r2SCAN gives Y4Sc3S8 (C2/m) an elastic tensor component C46 of 0.4 GPa.